| Formula | Case | Functional | Remark | Result |
|---|---|---|---|---|
| CH3CH2OH* dissociation to CH3CHOH* + H* on PF3/Ir(111) with 2.9 PF3 species/nm² | A = 1.03 nm² | harmonic transition-state theory on RPBE//rev-vdW-DF2 | - | log10 of the forward rate constant in s⁻¹ (200 °C) 5.1; log10 of the forward rate constant in s⁻¹ (300 °C) 6.5; log10 of the forward rate constant in s⁻¹ (400 °C) 7.5; log10 of the backward rate constant in s⁻¹ (300 °C, per site at unit coverages) 7.3 |
| dissociation of adsorbed CH3NH into adsorbed CH3N and H on the Al/Ru-terminated RuAl(110) surface | - | harmonic transition-state theory on rev-vdW-DF2 | this method missed its lab check on barriers | log10 of the forward rate constant in s⁻¹ (200 °C) 8.2; log10 of the forward rate constant in s⁻¹ (300 °C) 9.1; log10 of the forward rate constant in s⁻¹ (400 °C) 9.7; log10 of the backward rate constant in s⁻¹ (300 °C, per site at unit coverages) 0.9 |
| reaction Mo((CH3)3CN)2(N(CH3)2)2(NH3)* → Mo((CH3)3CN)2(N(CH3)2)2(NH2)* + H* on Mo/N-terminated β-Mo2N(001) | - | harmonic transition-state theory on RPBE//rev-vdW-DF2 | the program warned about an electronic state; a much lower path may exist | log10 of the forward rate constant in s⁻¹ (200 °C) -3.4; log10 of the forward rate constant in s⁻¹ (300 °C) -0.3; log10 of the forward rate constant in s⁻¹ (400 °C) 1.9 |
| reaction HfH(cyclo[CCHCHCHCH])Cp(NH)* → HfH(cyclo[CCHCHCHCH])(Cp)* + NH* on Hf/N-terminated HfN(100) | - | harmonic transition-state theory on optB88-vdW//rev-vdW-DF2 | the same calculation in rev-vdW-DF2 missed its lab check on barriers | log10 of the forward rate constant in s⁻¹ (200 °C) -4.3; log10 of the forward rate constant in s⁻¹ (300 °C) -1.4; log10 of the forward rate constant in s⁻¹ (400 °C) 0.7; log10 of the backward rate constant in s⁻¹ (300 °C, per site at unit coverages) 12.9 |
| surface step Al(N(CH3)2)I2* → AlI2* + N(CH3)2* on ZrAl3(110) (D023 structure, Al-terminated) | - | harmonic transition-state theory on optB88-vdW//rev-vdW-DF2 | the same calculation in rev-vdW-DF2 missed its lab check on barriers | log10 of the forward rate constant in s⁻¹ (200 °C) 6.9; log10 of the forward rate constant in s⁻¹ (300 °C) 8.0; log10 of the forward rate constant in s⁻¹ (400 °C) 8.8; log10 of the backward rate constant in s⁻¹ (300 °C, per site at unit coverages) 6.4; log10 of the reaction probability per collision from the gas (300 °C) 0.0 |
| the reaction SiH3N(CH3)2* → SiH2N(CH3)2* + H* on Si-terminated tetragonal MoSi2(112) precovered with 4.0 N(CH3)2 per nm² | 1.24 nm² cell | harmonic transition-state theory on r²SCAN+rVV10//rev-vdW-DF2 | the same calculation in rev-vdW-DF2 missed its lab check on clean surfaces' barriers; the surface itself rearranges; may be too fast, as any rise to the separated fragments isn't counted | log10 of the forward rate constant in s⁻¹ (200 °C) -0.3; log10 of the forward rate constant in s⁻¹ (300 °C) 1.6; log10 of the forward rate constant in s⁻¹ (400 °C) 3.0; log10 of the reaction probability per collision from the gas (300 °C, if the layer doesn't block it) -11.6 |
| the reaction Mo(PF3)5* → Mo(PF3)4* + PF3* on Si-terminated Mo5Si3(110) | - | harmonic transition-state theory on rev-vdW-DF2 | this method missed its lab check on barriers | log10 of the forward rate constant in s⁻¹ (200 °C) 7.5; log10 of the forward rate constant in s⁻¹ (300 °C) 8.5; log10 of the forward rate constant in s⁻¹ (400 °C) 9.1; log10 of the backward rate constant in s⁻¹ (300 °C, per site at unit coverages) -3.5 |
| formation of COOH* and H* from HCOOH* on the Rh(111) slab with EtCp preadsorbed at a surface density of 1.9 nm⁻² | A = 1.57 nm² | harmonic transition-state theory on optB88-vdW//rev-vdW-DF2 | the same calculation in rev-vdW-DF2 missed its lab check on clean surfaces' barriers | log10 of the forward rate constant in s⁻¹ (200 °C) 7.9; log10 of the forward rate constant in s⁻¹ (300 °C) 8.8; log10 of the forward rate constant in s⁻¹ (400 °C) 9.4; log10 of the backward rate constant in s⁻¹ (300 °C, per site at unit coverages) 3.3 |
| the reaction MoCl5* → MoCl4* + Cl* on Si-terminated Mo3Si(110) precovered with 7.4 Cl per nm² | 1.35 nm² cell | harmonic transition-state theory on RPBE//rev-vdW-DF2 | the layer rearranges into a higher form than its reference, and a lower one may exist; may be too fast, as any rise to the separated fragments isn't counted; the reactant is unbound in this method, so this means little | log10 of the forward rate constant in s⁻¹ (200 °C) -18.9; log10 of the forward rate constant in s⁻¹ (300 °C) -13.9; log10 of the forward rate constant in s⁻¹ (400 °C) -10.4 |
| the reaction SiH3Br* → SiH2Br* + H* on Si-terminated HfSi(210) (axes b < c < a) | - | harmonic transition-state theory on optB88-vdW//rev-vdW-DF2 | the same calculation in rev-vdW-DF2 missed its lab check on barriers; it probably has a faster way to split | log10 of the forward rate constant in s⁻¹ (200 °C) 10.3; log10 of the forward rate constant in s⁻¹ (300 °C) 10.8; log10 of the forward rate constant in s⁻¹ (400 °C) 11.2; log10 of the backward rate constant in s⁻¹ (300 °C, per site at unit coverages) 10.4; log10 of the reaction probability per collision from the gas (300 °C) 0.0 |
| reaction CH3* → CH2* + H* on Si-terminated MnP-type RhSi(011) (axes b < a < c) precovered with 8.8 CH3 per nm² | A = 1.58 nm² | harmonic transition-state theory on optB88-vdW//rev-vdW-DF2 | the same calculation in rev-vdW-DF2 missed its lab check on clean surfaces' barriers; the layer rearranges into a lower form than its reference; the layer has a lower arrangement that the search missed; counts from the reactant's rearranged layer; the search may have missed a lower arrangement of the layer | log10 of the forward rate constant in s⁻¹ (200 °C) 5.1; log10 of the forward rate constant in s⁻¹ (300 °C) 6.5; log10 of the forward rate constant in s⁻¹ (400 °C) 7.5 |
| reaction Co(tmeda)Cl2* → Co(CH3N(CH2)CH2CH2N(CH3)CH3)Cl2* + H* on Si-terminated CoSi2(111) precovered with 8.1 Cl per nm² | 1.49 nm² cell, tmeda: tetramethylethylenediamine | harmonic transition-state theory on RPBE//rev-vdW-DF2 | the surface itself rearranges; the barrier may be far too high, as the path may not begin at the reactant's lowest pose; may be too fast, as any rise to the separated fragments isn't counted | log10 of the forward rate constant in s⁻¹ (200 °C) -24.6; log10 of the forward rate constant in s⁻¹ (300 °C) -18.3; log10 of the forward rate constant in s⁻¹ (400 °C) -13.9 |
| the reaction SiH2Cl2* → SiH2Cl* + Cl* on Si-terminated IrSi(011) (axes b < a < c) precovered with 7.6 Si per nm² | 1.57 nm² cell | harmonic transition-state theory on rev-vdW-DF2 | this method missed its lab check on clean surfaces' barriers | log10 of the forward rate constant in s⁻¹ (200 °C) 7.1; log10 of the forward rate constant in s⁻¹ (300 °C) 7.9; log10 of the forward rate constant in s⁻¹ (400 °C) 8.5; log10 of the reaction probability per collision from the gas (300 °C) -4.3 |
| the reaction AlH(iPr-amd)* → Al(iPr-amd)* + H* on Co(0001) | iPr-amd: N,N'-diisopropylacetamidinate | harmonic transition-state theory on rev-vdW-DF2 | this method missed its lab check on barriers | log10 of the forward rate constant in s⁻¹ (200 °C) 10.4; log10 of the forward rate constant in s⁻¹ (300 °C) 10.8; log10 of the forward rate constant in s⁻¹ (400 °C) 11.1 |
| SiF2I2* ⟶ SiF2I* + I* on the Si-terminated ZrSi2(021) surface (c < a < b) | - | harmonic transition-state theory on optB88-vdW//rev-vdW-DF2 | the same calculation in rev-vdW-DF2 missed its lab check on barriers; the saddle has no imaginary mode on a rigid slab; the saddle is mainly another motion than the bond's breaking | log10 of the forward rate constant in s⁻¹ (200 °C) 11.9; log10 of the forward rate constant in s⁻¹ (300 °C) 12.0; log10 of the forward rate constant in s⁻¹ (400 °C) 12.0; log10 of the backward rate constant in s⁻¹ (300 °C, per site at unit coverages) -2.5; log10 of the reaction probability per collision from the gas (300 °C) -0.1 |
| the reaction Ru(chd)(CO)3* → Ru(cyclo[CH2CHCHCHCHCH])(CO)3* + H* on Ru(0001) precovered with 3.8 CO per nm² | 1.59 nm² cell, chd: 1,3-cyclohexadiene | harmonic transition-state theory on optB88-vdW//rev-vdW-DF2 | the same calculation in rev-vdW-DF2 missed its lab check on clean surfaces' barriers; may be too fast, as any rise to the separated fragments isn't counted | log10 of the forward rate constant in s⁻¹ (200 °C) 4.5; log10 of the forward rate constant in s⁻¹ (300 °C) 6.2; log10 of the forward rate constant in s⁻¹ (400 °C) 7.4; log10 of the reaction probability per collision from the gas (300 °C, if the layer doesn't block it) 0.0 |